First-principles data

ωB97X-D3(BJ) gives gaseous ZrCl3(NiPr2)⁻ (doublet, anion of: trichloro(diisopropylamido)zirconium) a smallest zirconium–chlorine internuclear separation (central atom to ligand) of 2.450 angstrom, a maximum Zr–Cl distance (central atom to ligand) of 2.466 angstrom, a r(Zr-N) of 2.030 angstrom, a narrowest Cl–Zr–Cl angle of 101 °, a maximum Cl-Zr-Cl angle of 133 ° and a smallest Cl–Zr–N bond angle of 100 °.